First-principles data

r2SCAN+rVV10 predicts that the reaction SiCl3CH3(g) → SiCl2CH3* + Cl* (dissociative adsorption) at two neighbouring atoms of a step's edge (bare C and bare C) on 4H-polytype SiC, (0001) surface with bilayer steps, remaining dangling bonds terminated by H (2.62 nm² slab cell) has a Si-C bond length of the newly formed bond in the product of 1.97 Å and a Cl-C bond length of the newly formed bond in the product of 1.83 Å.